Within r2SCAN+rVV10, a freestanding (110)-oriented tetragonal ZrO2 (P42/nmc) thin film with a thickness of 6 cation layers (indexed with a = 3.6 Å, b = 3.6 Å, c = 5.2 Å, coverage of 1 HCl per 26 Å² on each surface) (remark: not checked against measurements; it may have no barrier to the lower form; only metastable) is found to have a polar displacement of the cations relative to the anions in the film's middle (in-plane magnitude) of 0.074 Å and a polar displacement of the cations relative to the anions in the film's middle (out-of-plane magnitude) of 0.007 Å.